DFT results

formula	symmetry	case	theory	remark	E_vac − EF [eV]
Ti2PtAgAl2(11-20) slab	P-6m2, hexagonal	slab thickness = 6.6 Å	r2SCAN+SOC	-	4.72
InGaTe2	-	neutral vacancy on the Ga sublattice in a sheet, supercell of 36 atoms	r2SCAN+D3(BJ)	doubtful	5.50
LaRhNiSnSb	P4/nmm	(100) surface, 4.4 Å film	DFT-HSE06	doubtful	3.99
NiCu3(11-20) slab	R-3m, rhombohedral	slab thickness = 5.0 Å	DFT-r2SCAN	doubtful	4.37
Ni8Sb	I4/mmm	(001) surface, 7.2 Å film	DFT-r2SCAN	-	4.86
Sc3P2(010) slab	Pnma, orthorhombic	slab thickness = 5.6 Å	WC	-	3.07
Y3MnAl3Ge2(10-10) slab	P-62m, hexagonal	slab thickness = 11.9 Å	HISS	not the ground state	2.87
CrPt5	P4/mmm	(101) surface, 10.6 Å film	DFT-HSE06	-	4.98